DFT results

[r2SCAN] W₇Ti₂ (P3̄m1): formation energy = -0.07 eV/atom
[r²SCAN+U shifted to the HSE06 gap] MnW₃P₆O₂₄ (R3): theoretical onset above band gap = 0.08 eV, onset of direct absorption at 10 per μm = 1.41 eV, direct absorption at 589 nm = 9.3 per μm, efficiency of an ideal solar cell 0.5 μm thick by direct absorption = 29.5 %
[r²SCAN+rVV10] CsYPtTe3 (P21/m): field gradient Vzz (Cs) = -3.33 ×10²¹ V/m², field gradient's asymmetry (Cs) = 0.50, quadrupole coupling size (Cs) = 0.276 MHz, highest NQR line (Cs) = 0.058 MHz, field gradient Vzz (Y) = -4.30 ×10²¹ V/m², field gradient's asymmetry (Y) = 0.41
[r²SCAN+rVV10] ZnBa₂S₃ (Pnma): mean Bader basin volume (Ba) = 26.3 Å³, mean Bader basin volume (Zn) = 13.3 Å³, mean Bader basin volume (S) = 30.7 Å³